Calculated properties

- cubic Fe3Ge(111) surface (Pm-3m, cubic), d_slab = 4.2 Å: DFT (r2SCAN) (remark: doubtful: it includes the strain energy of another functional's geometry) surface energy γ 1.73 J/m^2
- monoclinic CSi3 (Cm, monoclinic): GFN1-xTB (tight binding) near-Fermi-level density of states (DOS, window half-width ≈ 0.4 eV) 0.097 states/eV per atom
- tetragonal Hf5CN4 (I4/m, tetragonal): DFT (r2SCAN) E_form -1.87 eV per atom
- TiMoN2 (P-3m1), neutral Mo vacancy, 36-atom cell, from the pure elements: PET-MAD-S 1.6 (machine-learned potential) E_form 0.44 eV